First-principles data

[r²SCAN] In3AlN3Sb (Cm): ⟨dNN⟩ (Sb site, 4-fold coordination) = 2.639 Å
[r²SCAN] Mg4VSbAs6 (Cm): ⟨dNN⟩ (Sb site, 4-fold coordination) = 2.584 Å
[HSE06] In2GaAlSb4 (Pm): ⟨dNN⟩ (Sb site, 4-fold coordination) = 2.752 Å